## CdSiAsP (Cc, monoclinic)
the study of doping limits (r2SCAN, against HSE06's band edges) results
p-type pinning energy relative to the VBM: -0.17 eV
n-type doping limit below the conduction band minimum: 0.11 eV

## BaZnGeSe4 (Ama2, orthorhombic)
the study of doping limits (r2SCAN, against HSE06's band edges) results
p-type pinning energy relative to the VBM: 0.50 eV
n-type doping limit below the conduction band minimum: 0.32 eV
larger of the n-type and p-type doping limits: 0.50 eV

## SmBi3O6 (R3, rhombohedral)
the study of doping limits (r2SCAN, against HSE06's band edges) results
p-type pinning energy relative to the VBM: 0.67 eV

## Hf3GeO8 (I-42m, tetragonal)
the study of doping limits (r2SCAN, against HSE06's band edges) results
p-type pinning energy relative to the VBM: 1.51 eV

## Cu2MgP2S6 (R3)
the study of doping limits (r2SCAN+rVV10, against HSE06's band edges) results
p-type pinning energy relative to the VBM: 0.22 eV
n-type doping limit below the conduction band minimum: 2.11 eV

## Ba2NbO(PO4)2F (P21, monoclinic)
the study of doping limits (r2SCAN, against HSE06's band edges) results
p-type pinning energy relative to the VBM: 1.69 eV

## MgZn2S3 (Imm2)
the study of doping limits (r2SCAN, against HSE06's band edges) results
p-type pinning energy relative to the VBM: 0.00 eV
n-type doping limit below the conduction band minimum: 0.15 eV
larger of the n-type and p-type doping limits: 0.15 eV

## Sc3InS6 (I41/amd, tetragonal)
the study of doping limits (r2SCAN, against HSE06's band edges) results
p-type pinning energy relative to the VBM: 1.02 eV
n-type doping limit below the conduction band minimum: -0.51 eV
minimum of the electron and hole doping limits: -0.51 eV

## MgScAlO4 (C2/m)
the study of doping limits (r2SCAN, against HSE06's band edges) results
p-type pinning energy relative to the VBM: 2.05 eV
n-type doping limit below the conduction band minimum: 1.19 eV

## Ba2MgSeO6 (Fm-3m)
the study of doping limits (r2SCAN, against HSE06's band edges) results
p-type pinning energy relative to the VBM: 0.96 eV
n-type doping limit below the conduction band minimum: 0.67 eV

## Al5As3Se3 (Cm, monoclinic)
the study of doping limits (r2SCAN+rVV10, against HSE06's band edges) results
p-type pinning energy relative to the VBM: 1.16 eV
n-type doping limit below the conduction band minimum: 0.01 eV

## SiS (silicon monosulfide) (Cmcm, orthorhombic)
the study of doping limits (r2SCAN+rVV10, against HSE06's band edges) results
p-type pinning energy relative to the VBM: -1.50 eV

## MgGa2SnN4 (Pc)
the study of doping limits (r2SCAN+rVV10, against HSE06's band edges) results
p-type pinning energy relative to the VBM: 1.34 eV
n-type doping limit below the conduction band minimum: 0.32 eV

## CdBe4Te5 (I-4, tetragonal)
the study of doping limits (r2SCAN, against HSE06's band edges) results
p-type pinning energy relative to the VBM: -0.67 eV
n-type doping limit below the conduction band minimum: 0.93 eV
minimum of the electron and hole doping limits: -0.67 eV

## AgIn5S8 (Pmma)
the study of doping limits (r2SCAN, against HSE06's band edges) results
p-type pinning energy relative to the VBM: 0.60 eV
n-type doping limit below the conduction band minimum: -0.35 eV

## AgPS (Pbcn, orthorhombic)
the study of doping limits (r2SCAN, against HSE06's band edges) results
p-type pinning energy relative to the VBM: -0.65 eV
n-type doping limit below the conduction band minimum: 0.928 eV